Computed values

DFT-HSE06 gives a Ta atom occupying a Ti lattice site in rutile TiO₂ (charge 0, spin 1/2, about C2v symmetry, nucleus: O with 3 Ti at 1.86 to 2.03 Å, 2.03 Å from the atom with the most spin, mean of 2 alike, the higher in isotropic coupling's size of 2 such) (remark: the defect's images may have set the spin's place) an isotropic ¹⁷O hyperfine constant A_iso of 6.03 MHz, a uniaxial hyperfine constant b of the oxygen-17 nucleus (A∥ = a + 2b) of -2.69 MHz, a spin density integrated over the atom's Voronoi cell of 0.014 electrons, a site-projected net spin of s character (PAW sphere) of -0.001 electrons and a site-projected net spin of p character (PAW sphere) of -0.008 electrons.

DFT-r2SCAN gives an O atom (bonded to 3 Ga; 3.13 Å from the defect) at an O vacancy (charge +2; the missing O was bonded to 3 Ga; nearest metals Ga at 2.1 Å, Ga at 2.4 Å, Ga at 3.0 Å, Ga at 3.1 Å and Ga at 3.6 Å) in amorphous indium gallium oxide with an atomic In:Ga ratio of 1:5 (remark: such values missed their lab check; a learned potential made the glass; includes a lasting rearrangement of the glass) a ¹⁷O quadrupole coupling constant (C_Q) of -5.53 MHz and an electric field gradient asymmetry parameter of 0.77.

DD-PBE0 on HSE06 geometries gives an Al atom occupying a Hf lattice site complexed with the Cu interstitial in monoclinic HfO₂ (P2₁/c) (charge +1, spin 1/2, about C1 symmetry, nucleus: O with 1 Al at 1.92 Å, 1 Cu at 1.95 Å and 2 Hf at 2.17 to 2.22 Å, 1.95 Å from the atom with the most spin) an isotropic ¹⁷O hyperfine constant A_iso of -40.4 MHz, a uniaxial hyperfine constant b of the oxygen-17 nucleus (A∥ = a + 2b) of -15.6 MHz, a ¹⁷O nuclear quadrupole coupling e²Qq/h of 3.54 MHz and a spin density integrated over the atom's Voronoi cell of 0.085 electrons.

DFT-r2SCAN predicts that the TaN (606̄1) twin boundary (WC type) (remark: not checked against measurements; a lower structure may exist) has a grain boundary energy per unit area of 2.436 J/m2 and an area-normalised excess volume of 0.46 angstrom.

ωB97M-V//r²SCAN+rVV10 predicts that BCl₃ on the fully Si–F terminated Si(111) surface (coverage 0.87 per nm², reacted: split into BFCl2 (with F from the surface, unbound) and Cl (on Si), 1 B-Cl bond opened) (remark: not checked against measurements; an idealized termination; other products may be lower) has an E_ads for reactive adsorption from the gas phase (negative if exothermic) of -0.75 eV.

HSE06 ΔSCF on r²SCAN+rVV10 geometries gives a Xe atom (no bond to the surface) of reacted XeF2 (split into Xe (with no bond to the surface), F (on Ga) and F (on As)) on clean In₀.₅Ga₀.₅As(110) surface (coverage 0.69 per nm²) (remark: not checked against measurements; the alloy is an ordered stand-in; other products may be lower) a shift in Xe 3d5/2 core ionisation energy relative to xenon attached to 2 F in XeF₂ gas of -4.70 eV.

RPBE//r²SCAN+rVV10 predicts that the etch step (*N)2(*NH)Si(NH2) + HF(g) + NH3(g) → (*N)2SiF(NH2)···*NH2 + NH3(g) (HF adding across the Si-N back bond (to *NH), with NH3 as the proton's relay) on amorphous Si₃N₄ functionalized with NH₂ (4.3/nm²) and NH (4.3/nm²) (at the Si that starts bonded to N at 1.71, N at 1.71, N at 1.81 and N at 1.85 Å, 1.16 nm² cell) (remark: not checked against measurements; its edge-sharing tetrahedra may be unusually reactive; one patch of a glass that a learned potential made; one site of one small amorphous model; other bonds change too; the surface is metastable, as it has a lower form) has a reaction energy from separated reactants to separated products of -2.59 eV, a ΔE_rxn from isolated reactants to adsorbed products (before desorption) of -2.75 eV and a desorption energy of the gas-phase product of 0.16 eV.

HSE06 on r²SCAN geometries gives an O atom (bonded to 3 Ga at 1.80 to 2.01 Å) (the higher in coupling of 2 such) in amorphous gallium zinc oxide with an atomic Ga:Zn ratio of 5:1 (defect-free, quenched sample 6) (remark: such values missed their lab check; a learned potential made the glass) a ¹⁷O quadrupole coupling constant (C_Q) of 5.94 MHz.